Calculated properties

GaAlN₂ (gallium aluminum nitride) (Pmc2₁), (010) slab, 16.5 Å film by MACE-MPA-0 (machine-learned potential) => E_surf 1.56 J m⁻²
rock-salt magnesium selenide, (001) slab, 10.9 Å film by GGA-PBE (remark: doubtful: it includes the strain energy of another functional's geometry) => E_surf 0.29 J m⁻²
Mg₂Pb (magnesium plumbide) (P3̄m1), (101̄0) slab, 11.7 Å film by PET-MAD-S 1.6 (machine-learned potential) => E_surf 0.50 J m⁻²
PdPtGeSi (Pmn2₁), (100) slab, 5.4 Å film by optB88-vdW (remark: doubtful: it includes the strain energy of another functional's geometry) => E_surf 1.50 J m⁻²
HfTiO₄ (hafnium titanate) (P2/c), (001) slab, 10.1 Å film by GGA-PBE (remark: doubtful: it includes the strain energy of another functional's geometry) => E_surf 1.02 J m⁻²
GeSe2 (I-42d), (110) surface, 12.8 Å film by PET-MAD-S 1.6 (machine-learned potential) => E_surf 0.49 J m⁻²
NiCr₂Te₄ (nickel chromium telluride) (C2/m), (001) slab, 11.9 Å film by GGA-PBE => E_surf 0.84 J m⁻²
Au₆Cu intermetallic (R3̄m), (112̄0) slab, 7.3 Å film by GGA-PBEsol (remark: doubtful: it includes the strain energy of another functional's geometry) => E_surf 1.57 J m⁻²
B1 rubidium bromide, (110) slab, 9.9 Å film by SevenNet-l3i5+D3(BJ) (machine-learned potential) => E_surf 0.26 J m⁻²
InGaN₂ (indium gallium nitride) (P3m1), (112̄0) slab, 10.1 Å film by PET-OMat-S+D3(BJ) (machine-learned potential) => E_surf 1.54 J m⁻²
pyrite-type ZnSe2 (Pa-3), (110) surface, 6.7 Å film by LDA (remark: doubtful: it includes the strain energy of another functional's geometry) => E_surf 0.59 J m⁻²
In3AuSn (Cm), (010) surface, 5.2 Å film by GGA-PBEsol => E_surf 0.60 J m⁻²
hexagonal gadolinia, (0001) slab, 5.8 Å film by SevenNet-0+D3(BJ) (machine-learned potential) => E_surf 1.11 J m⁻²
wurtzite indium(III) antimonide, (112̄0) slab, 4.7 Å film by PET-OMat-S+D3(BJ) (machine-learned potential) => E_surf 0.46 J m⁻²
AgAl intermetallic (R3̄m), (101̄1) slab, 10.2 Å film by EAM (force field) => E_surf 1.05 J m⁻²
Pt₂GeSi (Pmn2₁), (100) slab, 3.6 Å film by GGA-PBEsol => E_surf 1.15 J m⁻²
HfO₂ (hafnia) (P4₂/nmc), (100) slab, 8.9 Å film by PET-OMAD-S+D3(BJ) (machine-learned potential) => E_surf 2.09 J m⁻²
thortveitite-type zinc pyrovanadate, (110) slab, 10.1 Å film by GGA-PBEsol => E_surf 0.45 J m⁻²
YSc₃InN₅ (yttrium scandium indium nitride) (Imm2), (010) slab, 4.6 Å film by GGA-PBEsol => E_surf 1.09 J m⁻²
MoRu intermetallic (P6̄m2), (112̄0) slab, 5.5 Å film by r²SCAN => E_surf 2.81 J m⁻²
CaZn₂As₂ (calcium zinc arsenide) (P3̄m1), (112̄0) slab, 4.2 Å film by PET-MAD-S 1.6 (machine-learned potential) => E_surf 0.70 J m⁻²
Al₂NP (P3m1), (112̄0) slab, 5.2 Å film by GGA-PBE => E_surf 0.67 J m⁻²
CoPt₂Ni₂ intermetallic (Imm2), (010) slab, 5.4 Å film by EAM (force field) => E_surf 2.35 J m⁻²
orthorhombic nickel germanide, (010) slab, 5.2 Å film by GGA-PBEsol => E_surf 1.69 J m⁻²